DFT results

| Compound | Space group | Theory | Alloy formation enthalpy from the P63mc parent compounds GaN and GaAs [meV per atom] |
|---|---|---|---|
| Ga8As7N | #156 | PET-OMat-S (machine-learned potential) | 84.49 |
| Ga2AsN | #8 | HISS | 229.9 |